First-principles data

When the reaction Ru(EtCp)2 → C14H17Ru* + H* (by C-H scission, and then H2O leaves to the gas; Ru(EtCp)2 = bis(ethylcyclopentadienyl)ruthenium) at a full inhibitor layer of 3-hexyne (bound by hexyne + H* → C6H11*; 2.8 per nm²) on native copper oxide modeled as Cu2O(100) with 5.6 bridging OH nm⁻² (at a gas pressure of 10 Pa, in a 1.43 nm² simulation cell) is calculated with transition-state theory on r2SCAN+rVV10 (remark: not checked against measurements; from a constrained structure, not a true saddle; the highest top is that of the by-product's leaving; with estimated vibrations), the Arrhenius activation energy E_a with the adsorbed state as initial state, T = 250 °C is 2.42 eV, the log10 of the frequency factor for reaction of the adsorbed molecule in s⁻¹ at 250 °C is 14.0, the log10(k/s⁻¹) from the adsorbed state at 250 °C is -9.3 and the log10 of the reactive sticking coefficient at 250 °C is -21.2. We ran transition-state theory on ωB97M-V//r2SCAN+rVV10 on bis(cyclopentadienyl)ruthenium adsorbed on OH-terminated wurtzite ZnO(0001) with a bridging hydroxyl density of 5.6 nm⁻² (1.08 nm² supercell) (remark: not checked against measurements; the polar slab has an unscreened field) and found that its Arrhenius activation energy for molecular desorption (250 °C) is 0.71 eV, its log10 of the first-order rate constant for molecular desorption in s⁻¹ at 150 °C is 7.6, its log10 of the first-order rate constant for molecular desorption in s⁻¹ at 250 °C is 9.2, its log10 of the first-order rate constant for molecular desorption in s⁻¹ at 350 °C is 10.3 and its log10 of the first-order rate constant for molecular desorption in s⁻¹ at 450 °C is 11.1.